Relaxed structures from a DFT study of O at the coincidence interface of Rh(111) with N-terminated WC-type TaN(0001)

They can include metastable forms and reference structures, such as a clean host or a free molecule. Learned potentials proposed many of the starting structures, and made any amorphous part.

A periodic cell (N52ORh95Ta39), relaxed in r2SCAN with the first 42 atoms held:
187
Lattice="10.7495 0 0 -5.3747 9.3093 0 -5.3747 3.1031 22.7178" pbc="T T T"
Ta 5.364 3.093 19.242
Ta -2.479 3.802 19.221
Ta 3.282 5.258 19.212
Ta -4.564 5.951 19.209
Ta -1.654 6.655 19.212
Ta 1.223 7.398 19.221
Ta -6.622 8.13 19.209
Ta -3.706 8.823 19.209
Ta -0.821 9.541 19.242
Ta -8.687 10.27 19.242
Ta -5.771 10.991 19.212
Ta -2.888 11.704 19.221
Ta 0.41 4.532 19.253
N -2.947 5.473 20.343
N 2.905 6.968 20.343
N -4.964 7.635 20.312
N -4.101 10.463 20.343
N -0.821 3.292 20.441
N 2.099 4.085 20.441
N -5.826 4.811 20.35
N -0.047 6.218 20.441
N -2.087 8.3 20.35
N 0.832 9.041 20.45
N -6.979 9.793 20.35
N -1.27 11.221 20.45
N -9.081 11.952 20.45
Rh 0.444 7.637 22.11
Rh -7.671 12.317 22.11
Rh -2.291 12.259 22.11
Rh 1.814 5.198 22.228
Rh -6.22 5.251 22.236
Rh -3.533 5.37 22.234
Rh -0.868 5.414 22.228
Rh -7.641 7.527 22.234
Rh -2.272 7.739 22.236
Rh -9.038 9.901 22.182
Rh -6.401 9.914 22.236
Rh -3.719 10.006 22.234
Rh -0.965 10.03 22.182
Rh -10.265 12.283 22.182
Rh -5.089 12.293 22.228
Rh -4.964 7.635 22.28
Rh 8.494 1.444 1.685
Rh 0.446 1.457 1.688
Rh 3.119 1.476 1.677
Rh 5.787 1.456 1.692
Rh -0.92 3.771 1.705
Rh 1.763 3.803 1.701
Rh 4.447 3.81 1.682
Rh 7.132 3.76 1.675
Rh -2.297 6.085 1.694
Rh 0.393 6.106 1.702
Rh 3.084 6.142 1.687
Rh 5.771 6.106 1.66
Rh -3.608 8.44 1.656
Rh -0.956 8.429 1.684
Rh 1.734 8.447 1.671
Rh 4.442 8.459 1.654
Rh -0.934 0.701 3.864
Rh 1.76 0.709 3.88
Rh 4.447 0.71 3.866
Rh 7.127 0.703 3.863
Rh -2.281 3.028 3.877
Rh 0.415 3.028 3.88
Rh 3.111 3.033 3.873
Rh 5.792 3.029 3.869
Rh -3.624 5.357 3.875
Rh -0.942 5.361 3.883
Rh 1.763 5.362 3.878
Rh 4.452 5.354 3.865
Rh -4.965 7.682 3.87
Rh -2.287 7.697 3.851
Rh 0.407 7.696 3.868
Rh 3.106 7.69 3.863
Rh 1.765 6.945 6.036
Rh -4.946 9.263 6.048
Rh -0.924 2.276 6.062
Rh 1.771 2.277 6.062
Rh 4.447 2.274 6.09
Rh 7.128 2.28 6.088
Rh -2.276 4.596 6.082
Rh 0.415 4.599 6.059
Rh 3.096 4.604 6.074
Rh 5.779 4.595 6.078
Rh -3.614 6.923 6.055
Rh -0.924 6.923 6.061
Rh 4.447 6.934 6.051
Rh -2.258 9.248 6.061
Rh 0.421 9.262 6.089
Rh 3.11 9.27 6.061
Rh 0.484 6.181 8.149
Rh 0.391 1.527 8.246
Rh -2.268 6.21 8.248
Rh -3.616 8.511 8.228
Rh 4.464 8.494 8.235
Rh 3.09 1.524 8.285
Rh 5.788 1.522 8.269
Rh 8.474 1.54 8.254
Rh 1.751 3.819 8.289
Rh 4.424 3.817 8.303
Rh -0.949 3.863 8.266
Rh 7.127 3.859 8.283
Rh 3.153 6.158 8.255
Rh 5.795 6.154 8.255
Rh -0.916 8.53 8.267
Rh 1.812 8.524 8.259
O 1.002 6.029 10.028
Rh 4.458 5.342 10.443
Rh -3.549 5.474 10.444
Rh -4.947 7.723 10.377
Rh 3.192 7.676 10.446
Rh -2.279 7.828 10.4
Rh -6.349 10.041 10.435
Rh -3.697 10.081 10.408
Rh 1.788 10.12 10.435
Rh 0.29 3.095 10.459
Rh 5.808 3.093 10.498
Rh -2.29 3.178 10.527
Rh -0.854 5.556 10.478
Rh 0.544 7.878 10.549
Rh -0.969 10.129 10.521
Rh 2.917 3.129 10.553
N 4.132 1.857 12.242
N 7.027 2.588 12.185
N -0.823 3.25 12.222
N 2.1 3.967 12.235
N 0.789 9.007 12.216
N 4.952 4.775 12.277
N -2.935 5.436 12.321
N -0.112 6.11 12.311
N 2.911 6.898 12.263
N -4.967 7.605 12.342
N -2.112 8.26 12.329
N -7.002 9.746 12.286
N -4.096 10.413 12.323
Ta 2.497 2.347 13.438
Ta 5.374 3.061 13.422
Ta -2.485 3.752 13.43
Ta 0.429 4.472 13.4
Ta 3.281 5.205 13.4
Ta -4.566 5.918 13.446
Ta 1.223 7.339 13.408
Ta -6.642 8.087 13.437
Ta -0.827 9.497 13.428
Ta 2.054 10.225 13.413
Ta -5.78 10.945 13.437
Ta -1.665 6.621 13.471
Ta -3.721 8.786 13.465
N -3.726 2.587 14.902
N -0.824 3.303 14.911
N 2.065 4.03 14.918
N 4.955 4.737 14.919
N -2.901 5.437 14.937
N -0.003 6.167 14.932
N 2.871 6.896 14.914
N -4.971 7.608 14.94
N -2.062 8.324 14.942
N 0.817 9.039 14.905
N -7.044 9.762 14.921
N -4.128 10.477 14.938
N -1.23 11.193 14.92
Ta 2.482 2.367 16.331
Ta 5.372 3.077 16.33
Ta -2.483 3.787 16.328
Ta 0.411 4.509 16.33
Ta 3.298 5.229 16.318
Ta -4.556 5.936 16.328
Ta -1.656 6.65 16.337
Ta 1.231 7.375 16.323
Ta -6.626 8.095 16.323
Ta -3.72 8.808 16.333
Ta -0.827 9.525 16.334
Ta 2.06 10.239 16.326
Ta -5.789 10.958 16.327
N -0.821 3.324 17.741
N 2.061 4.052 17.74
N 4.949 4.751 17.727
N -2.902 5.451 17.724
N -0.006 6.18 17.743
N 2.874 6.916 17.719
N -4.968 7.62 17.715
N -2.061 8.335 17.733
N -7.036 9.778 17.727
N -4.12 10.494 17.724
N -3.724 2.601 17.752
N 0.818 9.056 17.751
N -1.237 11.207 17.753

A periodic cell (N52ORh95Ta39), relaxed in r2SCAN with the first 42 atoms held:
187
Lattice="10.7495 0 0 -5.3747 9.3093 0 -5.3747 3.1031 22.7178" pbc="T T T"
Ta 5.364 3.093 19.242
Ta -2.479 3.802 19.221
Ta 3.282 5.258 19.212
Ta -4.564 5.951 19.209
Ta -1.654 6.655 19.212
Ta 1.223 7.398 19.221
Ta -6.622 8.13 19.209
Ta -3.706 8.823 19.209
Ta -0.821 9.541 19.242
Ta -8.687 10.27 19.242
Ta -5.771 10.991 19.212
Ta -2.888 11.704 19.221
Ta 0.41 4.532 19.253
N -2.947 5.473 20.343
N 2.905 6.968 20.343
N -4.964 7.635 20.312
N -4.101 10.463 20.343
N -0.821 3.292 20.441
N 2.099 4.085 20.441
N -5.826 4.811 20.35
N -0.047 6.218 20.441
N -2.087 8.3 20.35
N 0.832 9.041 20.45
N -6.979 9.793 20.35
N -1.27 11.221 20.45
N -9.081 11.952 20.45
Rh 0.444 7.637 22.11
Rh -7.671 12.317 22.11
Rh -2.291 12.259 22.11
Rh 1.814 5.198 22.228
Rh -6.22 5.251 22.236
Rh -3.533 5.37 22.234
Rh -0.868 5.414 22.228
Rh -7.641 7.527 22.234
Rh -2.272 7.739 22.236
Rh -9.038 9.901 22.182
Rh -6.401 9.914 22.236
Rh -3.719 10.006 22.234
Rh -0.965 10.03 22.182
Rh -10.265 12.283 22.182
Rh -5.089 12.293 22.228
Rh -4.964 7.635 22.28
Rh 0.453 1.411 1.688
Rh 3.125 1.428 1.669
Rh 5.792 1.415 1.69
Rh 8.5 1.401 1.681
Rh -0.919 3.728 1.699
Rh 7.14 3.716 1.671
Rh 1.765 3.76 1.702
Rh 4.451 3.766 1.683
Rh -2.286 6.037 1.687
Rh 0.4 6.066 1.704
Rh 3.09 6.1 1.689
Rh 5.779 6.057 1.653
Rh -3.594 8.386 1.655
Rh -0.946 8.385 1.682
Rh 1.739 8.408 1.673
Rh 4.449 8.414 1.655
Rh -0.923 0.621 3.858
Rh 1.767 0.622 3.861
Rh 4.458 0.634 3.855
Rh 7.14 0.626 3.861
Rh -2.273 2.95 3.88
Rh 0.42 2.953 3.866
Rh 3.115 2.954 3.867
Rh 5.8 2.955 3.86
Rh -3.612 5.284 3.868
Rh -0.92 5.288 3.892
Rh 1.778 5.288 3.882
Rh 4.464 5.283 3.86
Rh -4.949 7.608 3.852
Rh -2.262 7.613 3.857
Rh 0.432 7.619 3.873
Rh 3.119 7.615 3.87
Rh -0.906 2.173 6.049
Rh -3.598 6.808 6.045
Rh 4.459 6.83 6.047
Rh -2.248 9.133 6.037
Rh 1.788 2.158 6.062
Rh 4.461 2.165 6.071
Rh 7.147 2.173 6.075
Rh -2.257 4.483 6.062
Rh 0.44 4.488 6.058
Rh 3.119 4.49 6.065
Rh 5.8 4.489 6.062
Rh -0.902 6.816 6.053
Rh 1.78 6.832 6.075
Rh -4.936 9.151 6.051
Rh 0.436 9.159 6.082
Rh 3.117 9.166 6.066
Rh 3.142 1.312 8.188
Rh 0.374 1.38 8.225
Rh -0.931 3.736 8.243
Rh 1.781 3.655 8.25
Rh 3.151 5.995 8.247
Rh 5.815 6.039 8.232
Rh -2.221 6.062 8.233
Rh -3.602 8.339 8.224
Rh -0.856 8.326 8.232
Rh 4.452 8.362 8.233
Rh 5.82 1.38 8.268
Rh 8.452 1.404 8.28
Rh 4.485 3.672 8.273
Rh 7.154 3.737 8.273
Rh 0.503 6.035 8.264
Rh 1.789 8.368 8.291
O -1.818 10.151 10.055
Rh 0.311 2.926 10.377
Rh 1.923 5.049 10.446
Rh 4.55 5.205 10.418
Rh -0.807 5.349 10.398
Rh -3.509 5.386 10.421
Rh 3.147 7.49 10.415
Rh -4.963 7.595 10.382
Rh -2.184 7.698 10.415
Rh -6.393 9.893 10.422
Rh 5.905 2.956 10.486
Rh -3.783 9.922 10.47
Rh 1.672 9.895 10.474
Rh 3.239 2.716 10.598
Rh -2.245 3.063 10.555
Rh 0.534 7.536 10.577
N 7.013 2.653 12.211
N -0.848 3.304 12.224
N -0.05 6.269 12.208
N 0.769 9.082 12.166
N 4.099 1.996 12.288
N 2.077 4.15 12.265
N 4.92 4.851 12.326
N -2.961 5.494 12.322
N 2.9 6.98 12.315
N -4.981 7.65 12.348
N -2.068 8.35 12.281
N -6.993 9.79 12.3
N -4.14 10.489 12.334
Ta 2.46 2.432 13.442
Ta 5.358 3.132 13.433
Ta -2.492 3.816 13.436
Ta 0.379 4.558 13.4
Ta -1.673 6.684 13.434
Ta 1.209 7.44 13.422
Ta -3.707 8.84 13.44
Ta -0.842 9.589 13.4
Ta 2.046 10.279 13.408
Ta 3.268 5.29 13.457
Ta -4.568 5.979 13.462
Ta -6.64 8.153 13.457
Ta -5.797 11.011 13.453
N -3.732 2.63 14.91
N -0.834 3.356 14.919
N 2.045 4.083 14.926
N 4.945 4.782 14.941
N -2.907 5.485 14.937
N -0.021 6.215 14.907
N 2.862 6.951 14.937
N -4.97 7.653 14.944
N -2.074 8.366 14.923
N 0.809 9.091 14.9
N -7.048 9.808 14.929
N -4.133 10.525 14.938
N -1.249 11.244 14.927
Ta 2.474 2.401 16.335
Ta 5.364 3.11 16.336
Ta -2.49 3.822 16.33
Ta 0.401 4.546 16.329
Ta 3.289 5.265 16.334
Ta -4.559 5.971 16.333
Ta -1.664 6.687 16.325
Ta 1.222 7.413 16.326
Ta -6.63 8.132 16.331
Ta -3.724 8.842 16.328
Ta -0.836 9.559 16.323
Ta 2.054 10.274 16.327
Ta -5.794 10.993 16.331
N -0.824 3.347 17.742
N 2.053 4.072 17.744
N 4.947 4.772 17.733
N -2.903 5.475 17.723
N -0.013 6.203 17.741
N 2.868 6.941 17.724
N -4.968 7.644 17.717
N -2.063 8.357 17.728
N -7.04 9.801 17.73
N -4.123 10.515 17.725
N -3.727 2.622 17.754
N 0.811 9.079 17.75
N -1.241 11.226 17.753

A periodic cell (N52ORh95Ta39), relaxed in r2SCAN with the first 42 atoms held:
187
Lattice="10.7495 0 0 -5.3747 9.3093 0 -5.3747 3.1031 22.7178" pbc="T T T"
Ta 5.364 3.093 19.242
Ta -2.479 3.802 19.221
Ta 3.282 5.258 19.212
Ta -4.564 5.951 19.209
Ta -1.654 6.655 19.212
Ta 1.223 7.398 19.221
Ta -6.622 8.13 19.209
Ta -3.706 8.823 19.209
Ta -0.821 9.541 19.242
Ta -8.687 10.27 19.242
Ta -5.771 10.991 19.212
Ta -2.888 11.704 19.221
Ta 0.41 4.532 19.253
N -2.947 5.473 20.343
N 2.905 6.968 20.343
N -4.964 7.635 20.312
N -4.101 10.463 20.343
N -0.821 3.292 20.441
N 2.099 4.085 20.441
N -5.826 4.811 20.35
N -0.047 6.218 20.441
N -2.087 8.3 20.35
N 0.832 9.041 20.45
N -6.979 9.793 20.35
N -1.27 11.221 20.45
N -9.081 11.952 20.45
Rh 0.444 7.637 22.11
Rh -7.671 12.317 22.11
Rh -2.291 12.259 22.11
Rh 1.814 5.198 22.228
Rh -6.22 5.251 22.236
Rh -3.533 5.37 22.234
Rh -0.868 5.414 22.228
Rh -7.641 7.527 22.234
Rh -2.272 7.739 22.236
Rh -9.038 9.901 22.182
Rh -6.401 9.914 22.236
Rh -3.719 10.006 22.234
Rh -0.965 10.03 22.182
Rh -10.265 12.283 22.182
Rh -5.089 12.293 22.228
Rh -4.964 7.635 22.28
Rh 0.434 1.433 1.684
Rh 5.776 1.435 1.694
Rh 8.48 1.422 1.684
Rh 3.113 1.451 1.676
Rh 7.12 3.738 1.674
Rh -0.932 3.752 1.704
Rh 1.752 3.783 1.705
Rh 4.434 3.787 1.685
Rh -2.305 6.06 1.689
Rh 0.383 6.085 1.704
Rh 3.071 6.119 1.692
Rh 5.759 6.08 1.657
Rh -3.612 8.407 1.658
Rh -0.964 8.405 1.684
Rh 1.721 8.426 1.676
Rh 4.427 8.433 1.657
Rh -0.952 0.664 3.855
Rh 1.733 0.665 3.859
Rh 4.424 0.67 3.87
Rh 7.109 0.664 3.871
Rh -2.301 2.99 3.877
Rh 0.395 2.982 3.877
Rh 3.09 2.99 3.877
Rh 5.774 2.992 3.867
Rh -3.642 5.322 3.87
Rh -0.955 5.319 3.888
Rh 1.741 5.32 3.89
Rh 4.435 5.319 3.866
Rh -4.981 7.649 3.86
Rh -2.297 7.657 3.864
Rh 0.393 7.655 3.876
Rh 3.086 7.653 3.876
Rh -4.98 9.214 6.04
Rh -0.955 2.231 6.057
Rh 1.74 2.225 6.062
Rh 4.425 2.215 6.088
Rh 7.103 2.223 6.09
Rh -2.305 4.546 6.077
Rh 5.756 4.543 6.073
Rh 0.391 4.552 6.077
Rh 3.075 4.551 6.068
Rh -3.645 6.871 6.054
Rh -0.955 6.871 6.053
Rh 1.73 6.881 6.057
Rh 4.413 6.885 6.055
Rh -2.289 9.203 6.068
Rh 0.39 9.205 6.08
Rh 3.072 9.216 6.074
Rh 0.339 1.455 8.238
Rh 5.765 6.102 8.239
Rh -3.657 8.443 8.222
Rh 4.421 8.435 8.231
Rh 3.055 1.442 8.264
Rh 5.763 1.468 8.287
Rh 8.421 1.471 8.274
Rh 1.717 3.741 8.259
Rh 4.423 3.744 8.272
Rh -0.996 3.813 8.268
Rh 7.095 3.797 8.282
Rh 0.427 6.042 8.294
Rh -2.301 6.136 8.263
Rh 3.114 6.068 8.263
Rh -0.989 8.486 8.296
Rh 1.81 8.47 8.307
O 0.407 7.651 9.432
Rh 0.237 3.03 10.423
Rh 4.473 5.261 10.431
Rh -3.604 5.408 10.444
Rh -5.001 7.67 10.383
Rh -2.356 7.763 10.414
Rh -6.421 9.97 10.419
Rh -3.753 10.017 10.411
Rh 2.993 2.946 10.469
Rh 5.795 2.993 10.505
Rh -2.333 3.096 10.521
Rh 1.799 5.192 10.485
Rh -0.897 5.529 10.511
Rh 3.137 7.574 10.45
Rh -1.02 10.05 10.523
Rh 1.677 9.921 10.556
N 4.142 1.886 12.223
N 7.033 2.624 12.201
N -0.806 3.267 12.234
N 2.111 4.077 12.239
N 0 6.183 12.236
N 0.867 9.079 12.225
N 4.946 4.811 12.303
N -2.924 5.456 12.3
N 2.894 6.953 12.297
N -4.952 7.631 12.349
N -2.084 8.298 12.297
N -6.98 9.774 12.307
N -4.083 10.453 12.314
Ta 2.51 2.386 13.432
Ta 5.379 3.092 13.422
Ta -2.469 3.783 13.433
Ta 0.418 4.514 13.413
Ta 3.293 5.252 13.444
Ta -4.546 5.938 13.448
Ta -1.63 6.638 13.412
Ta 1.219 7.397 13.403
Ta -6.616 8.113 13.449
Ta -0.805 9.53 13.407
Ta 2.073 10.259 13.425
Ta -5.754 10.972 13.44
Ta -3.692 8.815 13.457
N -3.718 2.611 14.91
N -0.814 3.325 14.919
N 2.07 4.054 14.918
N 4.965 4.757 14.928
N -2.886 5.457 14.927
N -0.003 6.186 14.915
N 2.886 6.919 14.927
N -4.955 7.625 14.94
N -2.051 8.339 14.925
N 0.824 9.063 14.91
N -7.026 9.779 14.93
N -4.109 10.499 14.932
N -1.227 11.21 14.91
Ta 2.49 2.382 16.329
Ta 5.378 3.092 16.331
Ta -2.475 3.803 16.328
Ta 0.416 4.525 16.331
Ta 3.305 5.246 16.328
Ta -4.545 5.951 16.328
Ta -1.649 6.666 16.322
Ta 1.237 7.392 16.32
Ta -6.616 8.11 16.328
Ta -3.709 8.822 16.328
Ta -0.821 9.539 16.328
Ta 2.068 10.255 16.331
Ta -5.778 10.973 16.328
N -0.816 3.334 17.742
N 2.064 4.059 17.742
N 4.956 4.761 17.73
N -2.894 5.462 17.721
N -0.004 6.191 17.739
N 2.877 6.928 17.721
N -4.96 7.63 17.715
N -2.056 8.343 17.728
N -7.03 9.789 17.729
N -4.114 10.503 17.723
N -3.72 2.611 17.753
N 0.821 9.065 17.75
N -1.233 11.215 17.752

A periodic cell (N52ORh95Ta39), relaxed in r2SCAN with the first 42 atoms held:
187
Lattice="10.7495 0 0 -5.3747 9.3093 0 -5.3747 3.1031 22.7178" pbc="T T T"
Ta 5.364 3.093 19.242
Ta -2.479 3.802 19.221
Ta 3.282 5.258 19.212
Ta -4.564 5.951 19.209
Ta -1.654 6.655 19.212
Ta 1.223 7.398 19.221
Ta -6.622 8.13 19.209
Ta -3.706 8.823 19.209
Ta -0.821 9.541 19.242
Ta -8.687 10.27 19.242
Ta -5.771 10.991 19.212
Ta -2.888 11.704 19.221
Ta 0.41 4.532 19.253
N -2.947 5.473 20.343
N 2.905 6.968 20.343
N -4.964 7.635 20.312
N -4.101 10.463 20.343
N -0.821 3.292 20.441
N 2.099 4.085 20.441
N -5.826 4.811 20.35
N -0.047 6.218 20.441
N -2.087 8.3 20.35
N 0.832 9.041 20.45
N -6.979 9.793 20.35
N -1.27 11.221 20.45
N -9.081 11.952 20.45
Rh 0.444 7.637 22.11
Rh -7.671 12.317 22.11
Rh -2.291 12.259 22.11
Rh 1.814 5.198 22.228
Rh -6.22 5.251 22.236
Rh -3.533 5.37 22.234
Rh -0.868 5.414 22.228
Rh -7.641 7.527 22.234
Rh -2.272 7.739 22.236
Rh -9.038 9.901 22.182
Rh -6.401 9.914 22.236
Rh -3.719 10.006 22.234
Rh -0.965 10.03 22.182
Rh -10.265 12.283 22.182
Rh -5.089 12.293 22.228
Rh -4.964 7.635 22.28
Rh 8.485 1.439 1.687
Rh 0.436 1.456 1.692
Rh 3.113 1.472 1.677
Rh 5.779 1.452 1.694
Rh -0.929 3.766 1.707
Rh 1.754 3.797 1.706
Rh 4.438 3.804 1.685
Rh 7.124 3.753 1.675
Rh -2.301 6.076 1.694
Rh 0.385 6.1 1.705
Rh 3.073 6.134 1.692
Rh 5.761 6.096 1.661
Rh -3.611 8.431 1.654
Rh -0.961 8.424 1.686
Rh 1.724 8.442 1.675
Rh 4.429 8.453 1.659
Rh -0.952 0.69 3.868
Rh 1.741 0.69 3.866
Rh 4.43 0.701 3.869
Rh 7.112 0.692 3.867
Rh -2.296 3.017 3.88
Rh 0.401 3.017 3.893
Rh 3.091 3.019 3.884
Rh 5.777 3.019 3.869
Rh -3.638 5.349 3.878
Rh 4.437 5.349 3.873
Rh -0.954 5.353 3.892
Rh 1.747 5.353 3.889
Rh -4.972 7.68 3.852
Rh -2.297 7.688 3.858
Rh 0.394 7.681 3.881
Rh 3.092 7.677 3.875
Rh -3.643 6.913 6.046
Rh -4.976 9.252 6.046
Rh -0.95 2.269 6.073
Rh 1.746 2.268 6.083
Rh 4.423 2.261 6.092
Rh 7.107 2.264 6.088
Rh -2.299 4.581 6.083
Rh 0.392 4.588 6.068
Rh 3.076 4.591 6.071
Rh 5.756 4.582 6.079
Rh -0.951 6.912 6.07
Rh 1.729 6.922 6.065
Rh 4.417 6.921 6.061
Rh -2.287 9.241 6.061
Rh 0.395 9.246 6.085
Rh 3.076 9.254 6.072
Rh 0.35 1.506 8.249
Rh 5.776 6.149 8.24
Rh -2.289 6.193 8.244
Rh -3.646 8.495 8.224
Rh 4.424 8.479 8.233
Rh 3.059 1.502 8.28
Rh 5.761 1.501 8.266
Rh 8.433 1.52 8.273
Rh 1.712 3.75 8.337
Rh 4.428 3.789 8.301
Rh 7.094 3.84 8.281
Rh -1.006 3.852 8.294
Rh 0.353 6.214 8.3
Rh 3.155 6.166 8.286
Rh -0.937 8.515 8.266
Rh 1.76 8.511 8.281
O 1.743 5.388 9.435
Rh -3.59 5.462 10.441
Rh -4.978 7.709 10.377
Rh 3.134 7.68 10.45
Rh -2.297 7.815 10.395
Rh -6.384 10.014 10.43
Rh -3.735 10.061 10.411
Rh 5.779 3.048 10.487
Rh -2.348 3.133 10.548
Rh 0.242 3.065 10.494
Rh 4.509 5.331 10.463
Rh -0.947 5.54 10.474
Rh 0.448 7.791 10.538
Rh 1.734 10.037 10.474
Rh -1.002 10.104 10.497
Rh 2.943 3.042 10.603
N 4.143 1.878 12.227
N 7.053 2.597 12.191
N -0.815 3.25 12.235
N 2.122 3.973 12.236
N -0.024 6.161 12.204
N 0.827 9.017 12.201
N 4.964 4.782 12.297
N -2.93 5.45 12.311
N 2.917 6.907 12.265
N -4.953 7.613 12.344
N -2.101 8.272 12.313
N -6.978 9.758 12.303
N -4.093 10.415 12.33
Ta 2.503 2.353 13.444
Ta 5.387 3.065 13.425
Ta -2.471 3.769 13.436
Ta 0.433 4.491 13.373
Ta 3.291 5.211 13.403
Ta -1.631 6.618 13.433
Ta 1.236 7.356 13.401
Ta -6.627 8.089 13.437
Ta -0.812 9.504 13.416
Ta 2.07 10.236 13.416
Ta -4.552 5.922 13.455
Ta -3.701 8.787 13.464
Ta -5.764 10.954 13.451
N -3.716 2.591 14.905
N -0.814 3.312 14.914
N 2.071 4.035 14.913
N 4.963 4.739 14.923
N -2.887 5.443 14.931
N 0.005 6.168 14.905
N 2.88 6.9 14.914
N -4.963 7.611 14.939
N -2.051 8.323 14.93
N 0.824 9.045 14.901
N -7.034 9.768 14.926
N -4.116 10.482 14.942
N -1.222 11.195 14.915
Ta 2.489 2.37 16.332
Ta 5.378 3.08 16.331
Ta -2.475 3.792 16.329
Ta 0.417 4.513 16.322
Ta 3.304 5.232 16.318
Ta -4.548 5.939 16.328
Ta -1.648 6.653 16.325
Ta 1.237 7.379 16.318
Ta -6.62 8.098 16.324
Ta -3.712 8.81 16.332
Ta -0.821 9.527 16.329
Ta 2.066 10.242 16.328
Ta -5.781 10.962 16.33
N -0.815 3.328 17.74
N 2.064 4.055 17.739
N 4.953 4.753 17.728
N -2.895 5.455 17.722
N -0.003 6.183 17.738
N 2.877 6.918 17.718
N -4.963 7.623 17.715
N -2.055 8.336 17.729
N 0.821 9.057 17.749
N -7.032 9.78 17.728
N -4.115 10.495 17.724
N -3.72 2.604 17.752
N -1.233 11.208 17.753
